Computed values

mBEEF gives the (100) Ta₃Pd surface (space group Cmmm, no. 65) (6.9 Å thick) (remark: doubtful: it includes the strain energy of another functional's geometry) a surface energy of 2.6 J/m². r²SCAN+SOC predicts that neutral interstitial La (Laᵢ) in LaPt₃Sn (space group P4mm, no. 99) (simulation box of 30 atoms) has a density of states within about 0.4 eV of the Fermi level of 0.458 states/eV per atom. HSE06 hybrid DFT gives Se at the N position (Se_N) in MnN (space group Fm3̄m, no. 225) (1/16 substitution) (remark: not the ground state) a density of states within about 0.4 eV of the Fermi level of 0.264 states/eV per atom, a spin polarisation near the Fermi level of 43.72 %, a net spin moment of the cell of 60.74 μB and a largest spin moment on one atom of 3.618 μB. HSE06 hybrid DFT predicts that the (010) BaScAuS₃ surface (space group P2₁/m, no. 11) (5.9 Å thick) has a calculated smallest direct gap of 2.226 eV. DFT (PBEsol) gives Ge at the Sc position (Ge_Sc) in wolframite-type ScTaO₄ (space group P2/c, no. 13) (1/4 substitution) a substitution energy of 6.7 eV. r2SCAN meta-GGA gives a freestanding sheet of Mg₂VBr₆ (space group C2/m, no. 12) (1-layer) an ionization potential of 5.4 eV. r²SCAN+SOC gives the (100) LaBiTe surface (space group Pnma, no. 62) (12.0 Å thick) a surface energy of 0.9 J/m². HSE06 hybrid DFT gives ZnVO₃ (space group Pnma, no. 62) a net moment of 0.2 μB per atom.